Calculated properties

Crystal; Space group; Functional; Fe orbital magnetic moment (spin quantization axis along [1 0.40 0.27]) [Bohr magnetons]; Fe orbital magnetic moment (spin quantization axis along [−0.20 1 −0.52]) [Bohr magnetons]
Y2Fe2CP2; C2/m; r²SCAN + SOC; 0.051; 0.031